DFT results

Q: What does optB88-vdW//rev-vdW-DF2 give for cleavage of hydrogen from surface-bound CH3CH2CH, with CH3CH2C and H both staying adsorbed, on tetragonal MoSi2(112) terminated by silicon (remark: not checked against measurements)?
A: The reaction energy E_rxn, non-interacting separate adsorbates is -0.35 eV.